{"compound": "ordered Zn0.5Cd0.5S0.5Se0.25Te0.25", "space_group": "C2", "system": "(1,1) superlattice", "method": "revTPSS", "hole mass (harmonic mean over directions) [m_e]": 0.276}